Relaxed structures from a DFT study of SiH3SiHSiH3 adsorbed on Si-terminated NbSi2(10-12) precovered with 9.1 Cl per nm²

They can include metastable forms and reference structures, such as a clean host or a free molecule. Learned potentials proposed many of the starting structures, and made any amorphous part.

A slab (Cl14H7Nb27Si63), relaxed in rev-vdW-DF2 with the first 45 atoms held:
111
Lattice="14.3393 0 0 -4.658 10.7008 0 0 0 27.5" pbc="T T F"
Si 10.837 1.617 6
Si 6.56 2.243 6.037
Si -0.275 5.184 6
Si 9.787 5.81 6.037
Si 2.952 8.751 6
Si -1.325 9.377 6.037
Si 13.782 0.504 6.487
Si 2.67 4.071 6.487
Si 5.897 7.638 6.487
Nb 8.364 0.541 6.881
Si 4.105 1.081 6.863
Nb 11.592 4.108 6.881
Si 7.332 4.648 6.863
Nb 0.479 7.674 6.881
Si 10.559 8.215 6.863
Nb 0.284 2.986 7.313
Nb 3.511 6.553 7.313
Nb 6.738 10.12 7.313
Nb 1.702 0.082 7.744
Nb 4.929 3.648 7.744
Nb 8.156 7.215 7.744
Si 9.119 3.031 7.763
Si -1.993 6.598 7.763
Si 1.234 10.165 7.763
Si 12.238 1.901 8.138
Si 1.126 5.468 8.138
Si 4.353 9.035 8.138
Si 6.803 2.023 8.588
Si 2.526 2.649 8.626
Si 10.03 5.59 8.588
Si 5.753 6.216 8.626
Si -1.082 9.157 8.588
Si 8.981 9.783 8.626
Si 9.748 0.911 9.076
Si -1.364 4.478 9.076
Si 1.863 8.045 9.076
Nb 4.331 0.947 9.47
Si 0.071 1.487 9.451
Nb 7.558 4.514 9.47
Si 3.298 5.054 9.451
Nb 10.785 8.081 9.47
Si 6.525 8.621 9.451
Nb 10.589 3.393 9.901
Nb -0.523 6.96 9.901
Nb 2.704 10.526 9.901
Nb 12.008 0.486 10.295
Nb 0.885 4.073 10.299
Si 8.335 7.018 10.318
Nb 4.125 7.596 10.284
Si -2.784 10.605 10.344
Si 5.093 3.452 10.362
Si 8.223 2.278 10.676
Si 11.416 5.839 10.715
Si 0.311 9.421 10.691
Si 12.864 3.123 11.232
Si 5.99 5.978 11.24
Si 1.721 6.652 11.212
Si 4.958 10.216 11.217
Si 2.619 2.458 11.304
Si 9.203 9.567 11.267
Si -2.142 8.5 11.645
Si 5.708 1.327 11.682
Si 8.954 4.944 11.734
Nb 0.248 1.366 12.009
Nb 3.551 5.005 11.985
Si -0.785 5.453 12.013
Nb 6.773 8.52 11.993
Si 10.496 1.825 12.081
Si 2.464 9.023 12.101
Nb 3.394 0.193 12.425
Nb 9.845 7.337 12.44
Nb 6.586 3.707 12.551
Nb 7.958 0.881 12.806
Nb 0.035 7.958 12.836
Si 12.288 0.218 12.854
Si 4.455 8.077 12.854
Nb 11.238 4.403 12.973
Si 4.173 2.761 13.088
Si 1.256 5.017 13.179
Si 7.53 6.45 13.206
Si 8.974 3.135 13.314
Si -3.682 9.919 13.277
Si -2.237 6.881 13.607
Si 1.109 10.201 13.653
Si 12.601 2.313 13.861
Si 0.736 2.943 14.031
Cl 3.976 6.392 14.121
Si 6.324 9.287 14.366
Cl 3.476 1.463 14.736
Cl 6.718 2.163 14.699
Cl 6.697 5.225 14.753
Cl 1.041 6.573 14.806
Cl 9.308 0.011 14.874
Cl 9.235 7.194 14.91
Cl -1.494 8.447 14.989
Cl 9.705 3.847 15.146
Cl -1.984 5.351 15.191
Cl -4.195 10.198 15.313
Cl 1.345 9.962 15.742
Cl 12.253 1.801 15.9
Cl 0.965 3.079 16.099
H 7.143 7.276 16.702
H 3.381 7.699 16.655
Si 6.503 8.623 16.652
Si 4.337 8.394 17.561
H 3.799 9.733 17.938
H 8.997 10.332 17.911
Si 7.583 9.999 18.226
H 11.438 0.531 18.458
H 4.518 7.575 18.799
H 7.536 9.164 19.468

A slab (Cl14H7Nb27Si63), relaxed in rev-vdW-DF2 with the first 45 atoms held:
111
Lattice="14.3393 0 0 -4.658 10.7008 0 0 0 27.5" pbc="T T F"
Si 10.837 1.617 6
Si 6.56 2.243 6.037
Si -0.275 5.184 6
Si 9.787 5.81 6.037
Si 2.952 8.751 6
Si -1.325 9.377 6.037
Si 13.782 0.504 6.487
Si 2.67 4.071 6.487
Si 5.897 7.638 6.487
Nb 8.364 0.541 6.881
Si 4.105 1.081 6.863
Nb 11.592 4.108 6.881
Si 7.332 4.648 6.863
Nb 0.479 7.674 6.881
Si 10.559 8.215 6.863
Nb 0.284 2.986 7.313
Nb 3.511 6.553 7.313
Nb 6.738 10.12 7.313
Nb 1.702 0.082 7.744
Nb 4.929 3.648 7.744
Nb 8.156 7.215 7.744
Si 9.119 3.031 7.763
Si -1.993 6.598 7.763
Si 1.234 10.165 7.763
Si 12.238 1.901 8.138
Si 1.126 5.468 8.138
Si 4.353 9.035 8.138
Si 6.803 2.023 8.588
Si 2.526 2.649 8.626
Si 10.03 5.59 8.588
Si 5.753 6.216 8.626
Si -1.082 9.157 8.588
Si 8.981 9.783 8.626
Si 9.748 0.911 9.076
Si -1.364 4.478 9.076
Si 1.863 8.045 9.076
Nb 4.331 0.947 9.47
Si 0.071 1.487 9.451
Nb 7.558 4.514 9.47
Si 3.298 5.054 9.451
Nb 10.785 8.081 9.47
Si 6.525 8.621 9.451
Nb 10.589 3.393 9.901
Nb -0.523 6.96 9.901
Nb 2.704 10.526 9.901
Nb 12.008 0.493 10.266
Nb 0.89 4.057 10.293
Si 8.323 7.025 10.322
Nb 4.131 7.609 10.295
Si -2.786 10.611 10.348
Si 5.081 3.462 10.354
Si 8.228 2.281 10.674
Si 11.406 5.837 10.709
Si 0.351 9.408 10.696
Si 12.863 3.117 11.224
Si 1.74 6.638 11.189
Si 5.98 5.99 11.291
Si 9.175 9.561 11.261
Si 4.928 10.147 11.275
Si 2.614 2.454 11.401
Si -2.137 8.493 11.64
Si 5.729 1.289 11.658
Si 8.931 4.971 11.754
Nb 0.242 1.358 11.999
Nb 3.577 4.974 12.034
Si -0.791 5.452 11.987
Nb 6.747 8.491 11.986
Si 10.505 1.789 12.092
Si 2.578 8.991 12.12
Nb 3.409 0.147 12.44
Nb 9.86 7.345 12.42
Nb 6.585 3.696 12.505
Si 12.27 0.094 12.83
Nb 7.965 0.897 12.817
Nb 0.052 7.941 12.818
Nb 11.244 4.409 12.965
Si 4.196 7.428 12.967
Si 1.237 5.111 13.148
Si 4.234 2.693 13.176
Si 8.983 3.151 13.303
Si 7.566 6.526 13.306
Si -3.713 9.906 13.277
Si -2.223 6.868 13.599
Si 1.163 10.162 13.632
Si 12.544 2.212 13.795
Si 0.69 2.997 13.973
Si 5.705 8.72 14.323
Cl 6.705 2.169 14.701
Cl 3.675 4.295 14.678
Cl 6.535 5.247 14.669
Cl 3.453 1.155 14.776
Cl 1.258 6.659 14.762
Cl 4.581 10.581 14.843
Cl 9.112 7.173 14.902
Cl -1.458 8.395 14.988
Cl 9.694 3.909 15.131
Cl -1.889 5.288 15.159
Cl -4.21 10.142 15.316
Cl 1.39 9.916 15.717
Cl 12.167 1.708 15.815
Cl 0.85 2.998 16.044
Si 5.945 8.102 16.615
H 3.444 6.081 16.849
H 6.959 7.013 16.754
Si 3.963 7.276 17.572
H 2.911 8.331 17.626
H 8.103 10.18 17.808
H 10.462 0.325 17.961
Si 6.678 9.82 18.045
H 4.326 6.878 18.967
H 6.547 9.229 19.413

A slab (Cl14H7Nb27Si63), relaxed in rev-vdW-DF2 with the first 45 atoms held:
111
Lattice="14.3393 0 0 -4.658 10.7008 0 0 0 27.5" pbc="T T F"
Si 10.837 1.617 6
Si 6.56 2.243 6.037
Si -0.275 5.184 6
Si 9.787 5.81 6.037
Si 2.952 8.751 6
Si -1.325 9.377 6.037
Si 13.782 0.504 6.487
Si 2.67 4.071 6.487
Si 5.897 7.638 6.487
Nb 8.364 0.541 6.881
Si 4.105 1.081 6.863
Nb 11.592 4.108 6.881
Si 7.332 4.648 6.863
Nb 0.479 7.674 6.881
Si 10.559 8.215 6.863
Nb 0.284 2.986 7.313
Nb 3.511 6.553 7.313
Nb 6.738 10.12 7.313
Nb 1.702 0.082 7.744
Nb 4.929 3.648 7.744
Nb 8.156 7.215 7.744
Si 9.119 3.031 7.763
Si -1.993 6.598 7.763
Si 1.234 10.165 7.763
Si 12.238 1.901 8.138
Si 1.126 5.468 8.138
Si 4.353 9.035 8.138
Si 6.803 2.023 8.588
Si 2.526 2.649 8.626
Si 10.03 5.59 8.588
Si 5.753 6.216 8.626
Si -1.082 9.157 8.588
Si 8.981 9.783 8.626
Si 9.748 0.911 9.076
Si -1.364 4.478 9.076
Si 1.863 8.045 9.076
Nb 4.331 0.947 9.47
Si 0.071 1.487 9.451
Nb 7.558 4.514 9.47
Si 3.298 5.054 9.451
Nb 10.785 8.081 9.47
Si 6.525 8.621 9.451
Nb 10.589 3.393 9.901
Nb -0.523 6.96 9.901
Nb 2.704 10.526 9.901
Nb 11.996 0.483 10.256
Nb 0.893 4.079 10.314
Si 8.323 6.998 10.315
Nb 4.125 7.587 10.279
Si -2.78 10.595 10.343
Si 5.096 3.466 10.366
Si 8.23 2.285 10.682
Si 11.445 5.868 10.715
Si 0.313 9.4 10.727
Si 12.857 3.14 11.24
Si 5.995 5.958 11.203
Si 1.698 6.668 11.246
Si 9.188 9.538 11.181
Si 4.945 10.218 11.231
Si 2.612 2.495 11.375
Si 5.724 1.343 11.653
Si 8.975 4.928 11.696
Si -2.16 8.496 11.797
Nb 3.568 5.007 11.947
Si -0.731 5.487 12.049
Nb 6.737 8.487 11.958
Nb 0.175 1.327 12.05
Si 10.491 1.813 12.123
Si 2.458 9.083 12.171
Nb 3.385 0.216 12.428
Nb 9.82 7.349 12.415
Nb 6.606 3.716 12.555
Si 12.185 0.135 12.766
Nb 7.966 0.923 12.831
Si 4.393 7.95 12.818
Nb 11.257 4.456 12.921
Nb 0.084 7.972 12.953
Si 7.509 6.374 13.101
Si 1.336 4.72 13.163
Si -3.712 9.933 13.215
Si 4.174 2.809 13.257
Si 9.001 3.198 13.373
Si 1.069 10.391 13.61
Si -2.233 6.83 13.727
Si 12.569 2.192 13.804
Si 0.848 2.627 14.124
Cl 3.992 6.296 14.11
Si 6.117 9.281 14.232
Cl 9.522 8.702 14.666
Cl 6.759 2.137 14.759
Cl 6.781 5.292 14.788
Cl 1.047 6.271 14.793
Cl -2.139 10.448 14.817
Cl -1.432 4.189 14.9
Cl 4.502 10.588 14.911
H -0.258 8.402 15.003
Cl 9.781 4.069 15.152
Cl 3.82 3.1 15.339
Cl 12.07 1.348 15.711
Si 0.728 9.426 15.682
Cl -2.356 7.018 15.858
Cl 6.572 8.557 16.117
Cl 0.866 2.331 16.176
H 3.576 7.784 16.231
Si 2.457 8.444 16.944
H 3.755 1.046 17.318
Si -0.531 10.318 17.486
H -1.737 9.474 17.718
H 3 9.593 17.733
H 1.817 7.477 17.888
H 0.382 10.193 18.666

A slab (Cl14Nb27Si60), relaxed in rev-vdW-DF2 with the first 45 atoms held:
101
Lattice="14.3393 0 0 -4.658 10.7008 0 0 0 27.5" pbc="T T F"
Si 10.837 1.617 6
Si 6.56 2.243 6.037
Si -0.275 5.184 6
Si 9.787 5.81 6.037
Si 2.952 8.751 6
Si -1.325 9.377 6.037
Si 13.782 0.504 6.487
Si 2.67 4.071 6.487
Si 5.897 7.638 6.487
Nb 8.364 0.541 6.881
Si 4.105 1.081 6.863
Nb 11.592 4.108 6.881
Si 7.332 4.648 6.863
Nb 0.479 7.674 6.881
Si 10.559 8.215 6.863
Nb 0.284 2.986 7.313
Nb 3.511 6.553 7.313
Nb 6.738 10.12 7.313
Nb 1.702 0.082 7.744
Nb 4.929 3.648 7.744
Nb 8.156 7.215 7.744
Si 9.119 3.031 7.763
Si -1.993 6.598 7.763
Si 1.234 10.165 7.763
Si 12.238 1.901 8.138
Si 1.126 5.468 8.138
Si 4.353 9.035 8.138
Si 6.803 2.023 8.588
Si 2.526 2.649 8.626
Si 10.03 5.59 8.588
Si 5.753 6.216 8.626
Si -1.082 9.157 8.588
Si 8.981 9.783 8.626
Si 9.748 0.911 9.076
Si -1.364 4.478 9.076
Si 1.863 8.045 9.076
Nb 4.331 0.947 9.47
Si 0.071 1.487 9.451
Nb 7.558 4.514 9.47
Si 3.298 5.054 9.451
Nb 10.785 8.081 9.47
Si 6.525 8.621 9.451
Nb 10.589 3.393 9.901
Nb -0.523 6.96 9.901
Nb 2.704 10.526 9.901
Nb 12.01 0.491 10.288
Nb 0.886 4.074 10.299
Si 8.332 7.015 10.318
Nb 4.12 7.601 10.283
Si -2.785 10.608 10.349
Si 5.092 3.453 10.365
Si 8.221 2.279 10.686
Si 11.41 5.838 10.72
Si 0.31 9.423 10.693
Si 12.864 3.126 11.237
Si 5.987 5.989 11.246
Si 1.722 6.653 11.214
Si 4.966 10.222 11.205
Si 2.621 2.461 11.313
Si 9.21 9.572 11.25
Si -2.149 8.501 11.648
Si 5.709 1.326 11.691
Si 8.943 4.949 11.749
Nb 0.247 1.367 12.006
Nb 3.551 5.011 11.988
Si -0.788 5.455 12.014
Nb 6.792 8.531 11.952
Si 10.501 1.824 12.092
Si 2.467 9.01 12.084
Nb 3.396 0.189 12.435
Nb 9.833 7.343 12.448
Nb 6.582 3.708 12.554
Nb 7.969 0.864 12.82
Nb 0.03 7.955 12.838
Si 12.284 0.181 12.852
Si 4.508 8.187 12.88
Nb 11.237 4.403 12.977
Si 4.172 2.769 13.101
Si 1.255 5.035 13.189
Si 7.521 6.469 13.229
Si 8.969 3.13 13.323
Si -3.703 9.925 13.292
Si -2.248 6.887 13.614
Si 1.124 10.19 13.661
Si 12.573 2.276 13.874
Si 0.71 2.957 14.021
Cl 3.962 6.478 14.112
Si 6.524 9.232 14.536
Cl 3.475 1.459 14.74
Cl 6.719 2.163 14.699
Cl 6.657 5.233 14.751
Cl 1.028 6.573 14.817
Cl 9.157 7.184 14.921
Cl 4.621 10.635 14.858
Cl -1.497 8.46 14.986
Cl 9.701 3.853 15.148
Cl -1.99 5.356 15.193
Cl -4.219 10.185 15.326
Cl 1.358 9.935 15.743
Cl 12.235 1.755 15.903
Cl 0.941 3.074 16.086
